Simulation summary

With LDA, we obtain for manganese triiodide (MnI₃) [No. 193] a maximum local spin moment of 3.625 Bohr magnetons. With GGA-PBEsol, we obtain for Pb4MnSe2Te3 [I4mm] (-1.2% biaxial strain in the (001) plane) (remark: not the ground state) a maximum local spin moment of 4.364 Bohr magnetons, a strain energy of 3.407 meV atom⁻¹ and a mean biaxial stress (tension positive) of -1.569 GPa. With CAM-B3LYP, we obtain for CuCoRhF₆ [No. 149] (moments aligned ↑↑↓) a maximum local spin moment of 2.766 Bohr magnetons. With WC, we obtain for MnSe [P63/mmc] a maximum local spin moment of 3.868 Bohr magnetons. With HSE, we obtain for Cs₄IrS₄ [No. 12] (+1.5% strain applied along the [100] axis) (remark: not the ground state) a maximum local spin moment of 1.470 Bohr magnetons, a strain energy of 0.396 meV atom⁻¹ and a uniaxial normal stress (compression negative) of 0.234 GPa. Calculations on K2FeFCl4 [P4/mmm] with HSE (remark: not the ground state) yield a maximum local spin moment of 4.199 Bohr magnetons and a median optical excitation energy of 11.73 eV. With LDA, we obtain for KCdCrBr₆ [No. 149] ((0001) biaxial strain, ε∥ = +1%, ε⊥ = 0) a maximum local spin moment of 2.745 Bohr magnetons. With r²SCAN+D3(BJ), we obtain for RuCuF₆ [No. 163] a maximum local spin moment of 1.440 Bohr magnetons. Calculations on Sr₂HfNiO₆ [No. 123] ((110) biaxial strain, ε∥ = -2.25%, ε⊥ = 0) with HSE yield a maximum local spin moment of 0.889 Bohr magnetons. With GGA-PBEsol, we obtain for LuVPO [Pmma] (+2% biaxial strain in the (100) plane) a maximum local spin moment of 1.644 Bohr magnetons, a strain energy of 9.266 meV atom⁻¹ and a mean biaxial stress (tension positive) of 4.396 GPa. Calculations on HfV₃O₈ [No. 12] with HSE03 yield a maximum local spin moment of 1.044 Bohr magnetons. With HSE, we obtain for CsTiI3 [P63/mmc] (+1% biaxial strain in the (10-10) plane) a maximum local spin moment of 1.544 Bohr magnetons. With r²SCAN, we obtain for SrV10O15 [Cmce] (+3% uniaxial strain along [010]) (remark: doubtful) a maximum local spin moment of 1.743 Bohr magnetons and a uniaxial normal stress (compression negative) of 5.169 GPa. With r²SCAN, we obtain for MnV₅B₈ [No. 5] (-1% biaxial strain parallel to (100)) (remark: doubtful) a maximum local spin moment of 2.196 Bohr magnetons. With HSE, we obtain for NpCuPO [No. 129] (+1.6% strain applied along the [001] axis) a maximum local spin moment of 3.073 Bohr magnetons. With LDA+U, we obtain for C₁₄H₁₂CoN₂O₁₀ [No. 2] (remark: doubtful: the run may have ended in a false, metastable or unconverged electronic or spin state) a maximum local spin moment of 0.927 Bohr magnetons. Calculations on BaNiC₂O₆ [No. 166] with HSE (remark: not the ground state) yield a maximum local spin moment of 1.790 Bohr magnetons. With HLE17, we obtain for BaFe₂As₄O₁₄ [No. 15] (using the BaFe₂P₄O₁₄ cell parameters) a maximum local spin moment of 4.087 Bohr magnetons. Calculations on CaMn₂O₅ [No. 59] (+2% strain applied along the [001] axis) with AM05 yield a maximum local spin moment of 2.416 Bohr magnetons. Calculations on CrRuP [Pnma] (+0.8% biaxial strain in the (001) plane) with r²SCAN yield a maximum local spin moment of 3.305 Bohr magnetons, a strain energy of 1.650 meV atom⁻¹ and a mean biaxial stress (tension positive) of 2.580 GPa. Calculations on K2BaMnV2O8 [P-3m1] (+2% biaxial strain in the (11-20) plane) with r²SCAN yield a maximum local spin moment of 4.475 Bohr magnetons, a strain energy of 4.634 meV atom⁻¹ and a mean biaxial stress (tension positive) of 2.583 GPa. With PBEsol+SOC, we obtain for TaFeTe₂ [No. 156] (moments aligned ↑↑↓) a maximum local spin moment of 0.969 Bohr magnetons and a largest magnitude of the atomic orbital moment μL of 0.034 Bohr magnetons. Calculations on uranium(V,VI) oxide (U₃O₈) [No. 65] (+2.25% biaxial strain parallel to (010)) with WC yield a maximum local spin moment of 0.741 Bohr magnetons. With HSEsol, we obtain for LiFeBr₂I₂ [No. 5] (-0.75% biaxial strain parallel to (001)) a maximum local spin moment of 3.950 Bohr magnetons. Calculations on CsMnF₆ [No. 166] with AM05+SOC yield a maximum local spin moment of 1.839 Bohr magnetons and a largest magnitude of the atomic orbital moment μL of 0.094 Bohr magnetons. Calculations on Sr3TiFe2O9 [P4/mmm] (+1.6% uniaxial strain along [110]) with HSE yield a maximum local spin moment of 3.700 Bohr magnetons. Calculations on Cd₂Mn₂SSe₃ [No. 1] with CAM-B3LYP yield a maximum local spin moment of 4.479 Bohr magnetons. With r²SCAN+SOC, we obtain for strontium manganite (SrMnO₃) [No. 167] (spin-polarized, FM) a maximum local spin moment of 2.726 Bohr magnetons and a largest magnitude of the atomic orbital moment μL of 0.019 Bohr magnetons. Experiment gives SrMnO3 (cubic, Pm-3m) an ordered moment of 2.6 μB (for Mn, 77 K). Calculations on Ti₃Se₄ [No. 12] (+1.5% strain applied along the [001] axis) with HSE (remark: doubtful: the run may have ended in a false, metastable or unconverged electronic or spin state) yield a maximum local spin moment of 0.017 Bohr magnetons. With HSE, we obtain for Cs2MnF5 [P4/mmm] (remark: not the ground state) a maximum local spin moment of 3.768 Bohr magnetons. Calculations on vanadium(III) bromide (VBr₃) [No. 12] (↑↓↑↓ spin stacking of (001) planes) with r²SCAN+D3(BJ) yield a maximum local spin moment of 1.906 Bohr magnetons and an energy relative to the ferromagnetically initialized configuration of 0.41 meV per V atom. With vdW-DF2, we obtain for Mg₂Pt₉Ir [No. 123] (remark: doubtful) a maximum local spin moment of 0.001 Bohr magnetons.